{"formula": "InGaZnO₄ with an amorphous structure", "case": "Ga atom (bonded to 4 O at 1.84 to 1.95 Å), melt-quench model no. 1, without defects", "xc": "LAK on r2SCAN geometries", "remark": "such values missed their lab check; a learned potential made the glass", "C_Q(⁷¹Ga) [MHz]": 19.3}
{"formula": "Ga₂O₃ with an amorphous structure", "case": "Ga atom (bonded to 5 O at 1.81 to 2.03 Å), melt-quench model no. 1, without defects", "xc": "LAK on r2SCAN geometries", "remark": "such values missed their lab check; a learned potential made the glass; the sign means little, as η is near 1", "C_Q(⁷¹Ga) [MHz]": -10.5}